With DFT (PBEsol), we obtain for L11 NiCu (remark: doubtful) a density of states N(E) averaged over approximately E$_F$ ± 0.2 eV of 0.845 states/eV per atom and an intraband plasma energy for polarisation parallel to the c axis of 4.543 eV.
Calculations on MoC (molybdenum monocarbide) in P6$_3$/mmc with DFT (PBE) yield a density of states N(E) averaged over approximately E$_F$ ± 0.2 eV of 0.360 states/eV per atom.